| Crystal | Space group | Theory | ΔHf [eV atom⁻¹] |
|---|---|---|---|
| SrSiAsP | I212121, #24 | r2SCAN meta-GGA | -0.79 |
| Ru2RhAl3 | Cmmm | DFT (PBEsol) | -0.81 |